First-principles data

At the scalar-relativistic ωB97M-V level, a neutral O atom interacting with a neutral Sb atom in vacuum (lowest state found, referenced to the free atoms) (remark: not checked against measurements) shows an interaction energy at a separation of 0.5 Å of 835.2 eV, an interaction energy at a separation of 0.6 Å of 469.6 eV, an interaction energy at a separation of 0.7 Å of 277.3 eV, an interaction energy at a separation of 0.8 Å of 171.3 eV, an interaction energy at a separation of 0.9 Å of 108.9 eV and an interaction energy at a separation of 1 Å of 68.09 eV.

At the HSE06-D3(BJ)//r2SCAN+rVV10 level, the reaction O-H* + SiH3(NiPr2) → O-SiH3* + HNiPr2 (first ligand exchange) on amorphous SiO2 with 4.1 OH per nm² (1.45 nm² cell) (remark: not checked against measurements; one patch of a glass that a learned potential made; the reference surface relaxed to a lower form) shows an energy of adsorption before reaction, with negative values for bound states of -1.13 eV, a net reaction energy including product desorption, from separated reactants to separated products of -0.69 eV, a reaction energy at the most stable site found, from separated reactants to separated products of -0.85 eV, a reaction energy from separated reactants to adsorbed products, before desorption of -1.28 eV and a product desorption energy of 0.59 eV.